DFT-r2SCAN gives Cl<sub>2</sub>F<sub>4</sub>IrRb<sub>2</sub> (space group C2/m, No. 12) a mean Bader charge (Rb) of 0.90 e, a mean Bader charge (Ir) of 1.90 e, a mean Bader charge (Cl) of -0.55 e and a mean Bader charge (F) of -0.65 e.
DFT-r2SCAN predicts that LaO<sub>6</sub>PdSb (space group P312, No. 149) has a mean Bader charge (La) of 2.31 e, a mean Bader charge (Pd) of 1.53 e, a mean Bader charge (Sb) of 3.03 e and a mean Bader charge (O) of -1.14 e.
DFT-r2SCAN gives Hf<sub>6</sub>MnRu<sub>5</sub> (space group Immm, No. 71) a mean Bader charge (Hf) of 1.51 e, a mean Bader charge (Mn) of -0.84 e and a mean Bader charge (Ru) of -1.64 e.
r²SCAN+rVV10 predicts that Se<sub>4</sub>TaZr (space group C2/m, No. 12) has a mean Bader charge (Zr) of 1.93 e, a mean Bader charge (Ta) of 1.80 e and a mean Bader charge (Se) of -0.93 e.
DFT-r2SCAN predicts that As<sub>4</sub>Ca<sub>2</sub>HfNb (space group P2/m, No. 10) has a mean Bader charge (Ca) of 1.39 e, a mean Bader charge (Hf) of 1.84 e, a mean Bader charge (Nb) of 1.46 e and a mean Bader charge (As) of -1.52 e.
DFT-r2SCAN gives AgO<sub>5</sub>SnV (space group C2/c, No. 15) a mean Bader charge (Ag) of 0.74 e, a mean Bader charge (Sn) of 2.65 e, a mean Bader charge (V) of 2.29 e and a mean Bader charge (O) of -1.14 e.
DFT-r2SCAN gives CrPd<sub>9</sub>Zr<sub>2</sub> (space group P4/mmm, No. 123) a mean Bader charge (Zr) of 1.81 e, a mean Bader charge (Cr) of 0.96 e and a mean Bader charge (Pd) of -0.51 e.
DFT-r2SCAN gives CaGeNi<sub>2</sub>Si (space group I4mm, No. 107) a mean Bader charge (Ca) of 1.40 e, a mean Bader charge (Ni) of -0.43 e, a mean Bader charge (Ge) of -0.46 e and a mean Bader charge (Si) of -0.08 e.